Calculated properties

Formula; Case; Theory; Mo–H bond length [Å]; Shortest Mo–Mo bond length [Å]; Maximum bond distance r_max(Mo–Mo) [Å]
bare (110)-oriented molybdenum surface; "surface Mo atom (bonded to H and 10 Mo; level with the adsorbate-free surface's top heavy atom) beside intact adsorbed Hf(OtBu)4, surface concentration Γ = 0.65 nm⁻²"; r²SCAN+rVV10; 2.13; 2.67; 3.16